ordered In<sub>0.25</sub>Ga<sub>0.625</sub>Al<sub>0.125</sub>P (P3m1, No. 156), neutral vacancy on the In sublattice (V<sub>In</sub>) (site 1 of 2), supercell of 48 atoms by DFT (r2SCAN) => average outward breathing displacement of the defect's nearest neighbours -0.370 angstrom, displacement d<sub>max</sub> of the most displaced host atom 0.389 angstrom
SrAl<sub>3</sub>Si (I4mm, No. 107), neutral vacancy on the Al sublattice (V<sub>Al</sub>) (4-fold site), supercell of 45 atoms by DFT (r2SCAN) => average outward breathing displacement of the defect's nearest neighbours -0.032 angstrom, displacement d<sub>max</sub> of the most displaced host atom 0.189 angstrom
ordered Ge<sub>3.5</sub>Si<sub>2.5</sub>C (R3m, No. 160), neutral vacancy on the Si sublattice (V<sub>Si</sub>) (next to 4 Ge), supercell of 42 atoms by DFT (r2SCAN) => average outward breathing displacement of the defect's nearest neighbours -0.208 angstrom, displacement d<sub>max</sub> of the most displaced host atom 0.596 angstrom
Sn5Ge7 (P2), neutral Ge vacancy (site 1 of 4), 24-atom cell by DFT (r2SCAN) => average outward breathing displacement of the defect's nearest neighbours -0.268 angstrom, displacement d<sub>max</sub> of the most displaced host atom 0.451 angstrom
GaS (Pnnm), neutral Ga vacancy, 64-atom cell by DFT (r2SCAN) => average outward breathing displacement of the defect's nearest neighbours 0.084 angstrom, displacement d<sub>max</sub> of the most displaced host atom 0.744 angstrom
Ba<sub>3</sub>SiO (Imma, No. 74), neutral vacancy on the Si sublattice (V<sub>Si</sub>), supercell of 30 atoms by DFT (r2SCAN) => average outward breathing displacement of the defect's nearest neighbours -0.157 angstrom, displacement d<sub>max</sub> of the most displaced host atom 0.253 angstrom
ferric phosphate (P-1, No. 2), neutral vacancy on the O sublattice (V<sub>O</sub>) (site 3 of 4), supercell of 36 atoms by DFT (r2SCAN) => average outward breathing displacement of the defect's nearest neighbours -0.183 angstrom, displacement d<sub>max</sub> of the most displaced host atom 0.201 angstrom
Mg<sub>2</sub>YSnN (P4/mmm, No. 123), neutral vacancy on the Sn sublattice (V<sub>Sn</sub>), supercell of 30 atoms by DFT (r2SCAN) => average outward breathing displacement of the defect's nearest neighbours 0.025 angstrom, displacement d<sub>max</sub> of the most displaced host atom 0.051 angstrom